Computed values

At the r2SCAN level, a defect pair of an arsenic atom occupying a silicon lattice site and a phosphorus atom occupying a silicon lattice site in quartz (silicon(IV) oxide) in P3_221 (remark: the host may rearrange around As_Si–P_Si(0)) shows a complex binding energy (As_Si′ + P_Si^{•} ⇌ (As_Si-P_Si)^{×}, energy released on pairing) of 1.93 eV.

According to HSE06, N on C's site next to O on C's site in 3C-SiC in F-43m has a total magnetic moment in charge state +3 of 0 Bohr magnetons, a total magnetic moment in charge state +2 of 1 Bohr magnetons and a total magnetic moment in charge state +1 of 0 Bohr magnetons.